Calculated properties

compound; space group; system; theory; result
HfAgGa2; P4/mmm; biaxially strained by -1.5% in the (001) plane; r2SCAN meta-GGA; calculated band gap 0.00 eV
Sr2HfSnO6; Fm-3m; -; MACE-MPA-0+D3(BJ) (machine-learned potential); volume 13.7 Å³ per atom
C15 TiCo2; Fd-3m; -1.5% uniaxial strain along [001]; optB88-vdW; density of states at the Fermi level 1.427 states/eV per atom
ScInGaN3; P3m1; -; GW (G₀W₀@PBEsol); calculated smallest direct gap 2.620 eV